{"formula": "InGa₃Se₄", "sg": "Pm, no. 6", "xc": "r²SCAN+rVV10", "D_calc [g cm⁻³]": 5.16, "energy above the convex hull of competing phases [meV per atom]": 13, "cohesive energy Ec [eV per atom]": 3.48}